Simulation summary

amorphous-phase Ga2O3, O atom (neighbours Ga at 1.76 Å (which has 4 O), Ga at 1.83 Å (5 O)), defect-free, quenched sample 5, 1 eV broadening, energy scale calibrated to ZnO's measured peak by r2SCAN with a full core hole (remark: such values missed their lab check; a learned potential made the glass) → photon energy of the 5th of 5 absorption maxima at the oxygen K edge 545.7 eV
a-GaZnO (Ga:Zn = 2:1), O atom (neighbours Ga at 1.87 Å (which has 4 O), Ga at 1.87 Å (4 O), Zn at 1.92 Å (4 O); 3.9 Å from the defect) at an O vacancy (charge 0; the missing O was bonded to 3 Ga; nearest metals Ga at 1.4 Å, Ga at 2.2 Å, Ga at 2.8 Å, Zn at 3.3 Å and Ga at 3.3 Å), 1 eV broadening, energy scale calibrated to ZnO's measured peak by r2SCAN with half a core hole (remark: such values missed their lab check; a learned potential made the glass) → photon energy of the 5th of 5 absorption maxima at the oxygen K edge 544.4 eV
amorphous phase of In-Ga-Zn-O with 4:2:3 cation stoichiometry, O atom (neighbours Zn at 1.95 Å (which has 4 O), Ga at 1.97 Å (5 O), In at 2.07 Å (5 O)), defect-free, quenched sample 6, 1 eV broadening, energy scale calibrated to ZnO's measured peak by LAK with a full core hole on r2SCAN geometries (remark: such values missed their lab check; a learned potential made the glass) → photon energy of the 5th of 5 absorption maxima at the oxygen K edge 546.6 eV
low-density amorphous InGaZnO4 (4.75 g/cm³), O atom (neighbours Ga at 1.89 Å (which has 5 O), Zn at 1.97 Å (4 O), In at 2.04 Å (5 O)), defect-free, quenched sample 7, 1 eV broadening, energy scale calibrated to ZnO's measured peak by LAK with a full core hole on r2SCAN geometries (remark: such values missed their lab check; a learned potential made the glass) → photon energy of the 5th of 5 absorption maxima at the oxygen K edge 544.6 eV
a-InGaO (In:Ga = 3:1), O atom (neighbours In at 2.17 Å (which has 5 O), In at 2.19 Å (5 O), In at 2.26 Å (4 O), In at 2.32 Å (5 O); 2.41 Å from the defect) at an O vacancy (charge 0; the missing O was bonded to 3 In; nearest metals In at 1.6 Å, In at 1.8 Å, In at 2.3 Å, Ga at 3.6 Å and In at 3.8 Å), 1 eV broadening, energy scale calibrated to ZnO's measured peak by r2SCAN with a full core hole (remark: such values missed their lab check; a learned potential made the glass) → photon energy of the 5th of 5 absorption maxima at the oxygen K edge 545.6 eV